Computed values

Crystal	Case	Functional	Remark	Activation energy relative to the separately adsorbed reactants [eV]
Mo(111) surface reaction step Al(CH₃)₃(s) + MoO₂Cl₂(s) → Al(CH₃)₃Cl(s) + MoO₂Cl(s), with (s) denoting an adsorbed surface species	-	optB88-vdW//rev-vdW-DF2	the same calculation in rev-vdW-DF2 missed its lab check; only an estimate, as no saddle converged	1.97
the reaction Ni(dmap)* + H* → Ni* + Hdmap* on Si-terminated NiSi2(111)	Hdmap: 1-dimethylamino-2-propanol, dmap: 1-dimethylamino-2-propoxide	r2SCAN+rVV10//rev-vdW-DF2	the same calculation in rev-vdW-DF2 missed its lab check; the saddle is only one stage's, and another may be higher; DFT didn't follow the whole path	2.29
Al(C₂H₅)₃Br + ScBr₂ → Al(C₂H₅)₂Br + Sc(C₂H₅)Br₂ reaction with all species adsorbed on Al/Sc-terminated Al₃Sc(111)	-	optB88-vdW//rev-vdW-DF2	the same calculation in rev-vdW-DF2 missed its lab check; the saddle is only one stage's, and another may be higher; DFT didn't follow the whole path	0.31
reaction NH* + O* → OH* + N* on Si-terminated MnP-type RhSi(011) (axes b < a < c)	-	RPBE//rev-vdW-DF2	a lower minimum lies just before the saddle	0.00
surface reaction CH₃NC(CH₃)NC(ads) + O(ads) → CH₂NC(CH₃)NC(ads) + OH(ads) on Rh(111)	-	r2SCAN+rVV10//rev-vdW-DF2	the same calculation in rev-vdW-DF2 missed its lab check; the slab's lower magnetic state isn't used	1.32
reaction Ru(Me-amd)2(CO)2* + O* → Ru(Me-amd)2(CO)* + CO2* on Ru(10-15)	Me-amd: N,N'-dimethylacetamidinate	r2SCAN+rVV10//rev-vdW-DF2	the same calculation in rev-vdW-DF2 missed its lab check; only an estimate, as no saddle converged	2.21
step TiBr₂* + H* → TiBr* + HBr* on the Al-terminated γ-TiAl(110) surface	-	rev-vdW-DF2	this method missed its lab check	2.48
H* + Ta(CH₃)₃Cl₂* → CH₄* + Ta(CH₃)₂Cl₂* on Al-terminated Al₃Ta(110)	-	RPBE//rev-vdW-DF2	an adsorbed state has a lower form, perhaps behind a barrier; a lower minimum lies just before the saddle	0.73
surface reaction CH₃N(CH₃)CH₂C(CH₃)(O)O(ads) + O(ads) → CH₃N(CH₂)CH₂C(CH₃)(O)O(ads) + OH(ads) on Cu(111)	-	optB88-vdW//rev-vdW-DF2	the same calculation in rev-vdW-DF2 missed its lab check	1.04
reaction W(Cp)* + O* → W* + cyclo[CH(O)CHCHCHCH]* on W(110)	-	r2SCAN+rVV10//rev-vdW-DF2	the same calculation in rev-vdW-DF2 missed its lab check; the saddle is only one stage's, and another may be higher; the barrier may be too low, as DFT didn't follow the whole path; DFT didn't follow the whole path	2.42
surface reaction CH₃N(C)CH₂CN(CH₂)CH₃(ads) + O(ads) → CH₃N(C)CH₂CN(CH)CH₃(ads) + OH(ads) on Ni(111)	-	RPBE//rev-vdW-DF2	-	1.34
elementary step RuCl₄* + AlCl₃* → AlCl₄* + RuCl₃* on Al-terminated RuAl(100)	-	optB88-vdW//rev-vdW-DF2	the same calculation in rev-vdW-DF2 missed its lab check; close to its periodic image, so may depend on the cell's size	1.08
Al(C₂H₅)₂ + RhCl(PF₃)₂ → Al(C₂H₅)₂Cl + Rh(PF₃)₂ reaction with all species adsorbed on Al/Rh-terminated RhAl(110)	-	RPBE//rev-vdW-DF2	only an estimate, as no saddle converged	0.34
reaction Ir(MeCp)(cod)* + H* → Ir(cod)* + MeCpH* on Ir(111)	MeCpH: 1-methylcyclopentadiene, cod: 1,5-cyclooctadiene	optB88-vdW//rev-vdW-DF2	the same calculation in rev-vdW-DF2 missed its lab check; the saddle is only one stage's, and another may be higher; DFT didn't follow the whole path	0.86
reaction TiCpCl3* + H* → TiCpCl2* + HCl* on Si-terminated C54-TiSi2(111)	-	optB88-vdW//rev-vdW-DF2	the same calculation in rev-vdW-DF2 missed its lab check; only an estimate, as no saddle converged	1.07
elementary step H₂* + F* → HF* + H* on tetragonal WSi₂(112) with Si termination	-	rev-vdW-DF2	this method missed its lab check	1.69
the reaction H2* + Cl* → HCl* + H* on Si-terminated hexagonal MoSi2(10-11)	-	r2SCAN+rVV10//rev-vdW-DF2	the same calculation in rev-vdW-DF2 missed its lab check; the surface itself rearranges	1.11
the reaction Si3H8* + Cl* → SiH3SiH2SiH2* + HCl* on Ni-terminated δ-Ni2Si(100) (axes b < a < c)	-	r2SCAN+rVV10//rev-vdW-DF2	the same calculation in rev-vdW-DF2 missed its lab check; an adsorbate has partly split; only an estimate, as no saddle converged	1.47